- bare (0001)-oriented ruthenium surface, C atom (in C6H7; bonded to 3 H and C) of reacted Pt(MeCp)Me3 (split into C2H6Pt (on Ru), C6H7 (on Ru) and CH3 (on Ru)), coverage 0.99 per nm²: r2SCAN ΔSCF on r2SCAN+rVV10 geometries (remark: not checked against measurements; other products may be lower) core-level C 1s binding-energy shift (relative to C bonded to 3 H and C in gaseous Pt(MeCp)Me3, after adding the adsorbate-free surface's work function) -1.30 eV, initial-state part of the C 1s shift (relative to C bonded to 3 H and C in gaseous Pt(MeCp)Me3, after adding the adsorbate-free surface's work function) 1.02 eV, final-state (screening) part of the C 1s shift (relative to C bonded to 3 H and C in gaseous Pt(MeCp)Me3, after adding the adsorbate-free surface's work function) -2.32 eV
- amorphous 1:3:2 indium-gallium-zinc oxide, Zn atom (bonded to 4 O; 3.45 Å from the defect) at interstitial H (charge -1; as a hydroxyl; nearest metals Ga at 2.4 Å, In at 2.7 Å, In at 2.8 Å, Ga at 3.1 Å and Zn at 3.4 Å): r2SCAN (remark: such values missed their lab check; a learned potential made the glass; metals trap two of the electrons, and in HSE06 such forms are almost never as stable as charge +1) ⁶⁷Zn quadrupole coupling constant (C_Q) 17.1 MHz, η_Q 0.45